{"compound": "Ag7ZnMnIn7Te12Se4", "space_group": "P1", "method": "r²SCAN+rVV10", "formation energy [eV atom⁻¹]": -0.4}
{"compound": "rhombohedral Mg5Zn2O7", "space_group": "R-3m", "method": "DFT-HSE06", "formation energy [eV atom⁻¹]": -2.4}
{"compound": "orthorhombic NiAl3Si2O10", "space_group": "Pca21", "method": "DFT-r2SCAN", "formation energy [eV atom⁻¹]": -2.8}
{"compound": "orthorhombic Zn(NH2)F", "space_group": "Pmm2", "method": "DFT-r2SCAN", "formation energy [eV atom⁻¹]": -1.0}
{"compound": "triclinic Ba16CuAl6NbSb8S40", "space_group": "P1", "method": "HSEsol", "formation energy [eV atom⁻¹]": -1.5}
{"compound": "tetragonal CoNi6Pb", "space_group": "P4/nmm", "method": "DFT-r2SCAN", "formation energy [eV atom⁻¹]": 0.1}
{"compound": "triclinic MgFe5O9", "space_group": "P-1", "method": "DFT-HSE06", "formation energy [eV atom⁻¹]": -1.8}
{"compound": "monoclinic Zr8O3N2", "space_group": "C2/m", "method": "DFT-r2SCAN", "formation energy [eV atom⁻¹]": -1.9}
{"compound": "monoclinic LiMgCd3InO6", "space_group": "C2/c", "method": "DFT-r2SCAN", "formation energy [eV atom⁻¹]": -1.7}
{"compound": "monoclinic Rb2Cu2ThS4", "space_group": "C2/m", "method": "DFT-HSE06", "formation energy [eV atom⁻¹]": -1.4}
{"compound": "hexagonal LiC2", "space_group": "P6/mmm", "method": "DFT-r2SCAN", "formation energy [eV atom⁻¹]": 0.2}
{"compound": "monoclinic K2MgGe", "space_group": "P21/m", "system": "non-spin-polarized", "method": "DFT-r2SCAN", "formation energy [eV atom⁻¹]": -0.2}
{"compound": "rhombohedral CuPF6", "space_group": "R-3", "method": "DFT-r2SCAN", "formation energy [eV atom⁻¹]": -2.4}
{"compound": "V3O7", "space_group": "C2/c", "method": "r²SCAN+rVV10", "formation energy [eV atom⁻¹]": -2.5}
{"compound": "trigonal Y2HfN3", "space_group": "P-3m1", "method": "DFT-r2SCAN", "formation energy [eV atom⁻¹]": -2.0}
{"compound": "WNiB", "space_group": "P-62m", "method": "DFT-r2SCAN", "formation energy [eV atom⁻¹]": -0.3}
{"compound": "monoclinic NaAgMgSiO4", "space_group": "Pc", "method": "r²SCAN+rVV10", "formation energy [eV atom⁻¹]": -2.3}
{"compound": "Zn2Be8Se7S3", "space_group": "P2", "method": "r²SCAN+rVV10", "formation energy [eV atom⁻¹]": -1.0}
{"compound": "monoclinic Hf2As4O13", "space_group": "P21", "method": "DFT-r2SCAN", "formation energy [eV atom⁻¹]": -2.0}
{"compound": "trigonal Ta2CSb2", "space_group": "P-3m1", "method": "DFT-r2SCAN", "formation energy [eV atom⁻¹]": -0.3}
{"compound": "BaZn(CN2)2", "space_group": "I-42d", "method": "DFT-r2SCAN", "formation energy [eV atom⁻¹]": -0.6}
{"compound": "PaCoSn", "space_group": "F-43m", "method": "DFT-r2SCAN", "formation energy [eV atom⁻¹]": -0.4}
{"compound": "trigonal MnGeTeO6", "space_group": "P312", "method": "r²SCAN+U", "formation energy [eV atom⁻¹]": -1.7}
{"compound": "rhombohedral Pt7GaO15F", "space_group": "R3", "method": "B3LYP", "formation energy [eV atom⁻¹]": -0.6}
{"compound": "NaBi3Se5", "space_group": "C2/m", "method": "r²SCAN+rVV10", "formation energy [eV atom⁻¹]": -0.6}
{"compound": "NaCl-type ThGe", "method": "r²SCANh", "formation energy [eV atom⁻¹]": -1.0}
{"compound": "rhombohedral Ra4TiO6", "space_group": "R-3c", "method": "DFT-r2SCAN", "formation energy [eV atom⁻¹]": -2.9}
{"compound": "tetragonal Ba2TeCl2", "space_group": "I4/mmm", "method": "r²SCAN+rVV10", "formation energy [eV atom⁻¹]": -2.5}
{"compound": "tetragonal PtTlPb", "space_group": "P4/mbm", "method": "r²SCAN+rVV10", "formation energy [eV atom⁻¹]": -0.1}
{"compound": "SrRu3O6", "space_group": "C2/m", "method": "DFT-r2SCAN", "formation energy [eV atom⁻¹]": -1.5}
{"compound": "rhombohedral K7LaRhTa7O24", "space_group": "R3m", "method": "DFT-r2SCAN", "formation energy [eV atom⁻¹]": -2.9}
{"compound": "monoclinic ZnSi5P", "space_group": "C2/m", "method": "r²SCAN+rVV10", "formation energy [eV atom⁻¹]": -0.1}